First-principles data

forsterite (Mg2SiO4) [Pnma] by evGW0 => computed electronic band gap 8.75 eV [measured: optical gap = 7.5 eV (forsterite, single crystal, onset of absorption, possibly excitonic, band gap may be higher, optical transmission)]
Rh5W [#63] by r²SCAN => computed electronic band gap 0.00 eV
Bi2SSe2 [#62] by DD-RSH-CAM with spin-orbit coupling => computed electronic band gap 1.00 eV
InSc3Se6 [#146] by r²SCAN => computed electronic band gap 1.23 eV